{"formula": "orthorhombic PbTiCSn", "sg": "Pmm2, #25", "xc": "PBE+D3(BJ)", "ΔEf [eV per atom]": 0.4}
{"formula": "orthorhombic KNa2Cl3", "sg": "Immm, #71", "xc": "GGA-PBE", "lowest zone-center optical phonon frequency (negative if imaginary) [1/cm]": 61.80}
{"formula": "zinc-blende ZnS", "sg": "F-43m", "case": "-1% uniaxial strain along [111]", "xc": "Stillinger-Weber (force field)", "lowest zone-center optical phonon frequency (negative if imaginary) [1/cm]": 472.1}
{"formula": "orthorhombic TaMoIrCo5", "sg": "Amm2, #38", "case": "+3% biaxial strain in the (001) plane", "xc": "r²SCAN", "remark": "doubtful", "magnetic moment per atom [μB per atom]": 0.5}
{"formula": "monoclinic BaPO3", "sg": "P21/c, #14", "xc": "GGA-PBEsol", "mass density [g/cm3]": 4.144, "average nearest-neighbor distance ⟨dNN⟩ [Å]": 1.770, "lattice constant a [Å]": 6.168, "lattice parameter b [Å]": 6.763, "lattice parameter c [Å]": 9.933, "angle β between the conventional lattice vectors a and c [°]": 123.2}
{"formula": "monoclinic Pb2Si2Se3Te3", "sg": "Cm, #8", "xc": "rVV10", "ΔEf [eV per atom]": -0.1}
{"formula": "wurtzite zinc selenide", "xc": "PBE0@PBE", "calculated minimum direct band gap [eV]": 2.873, "expt.": "band gap 2.8 eV (wurtzite)"}
{"formula": "monoclinic Mg2Cd3HgTe6", "sg": "Cm, #8", "xc": "GGA-PBE", "ΔEf [eV per atom]": -0.5}